Formula	System	Method	Length of the newly formed Si-Si bond in the product [Å]
H-covered Si(001)-2×1 with unrebonded SB steps	reaction SiCl4(g) + H* → SiCl3* + HCl(g) (exchange with a surface group; the two bonds swap partners) at a surface Si atom at a step's edge, A = 4.73 nm² per surface cell	r2SCAN+rVV10	2.37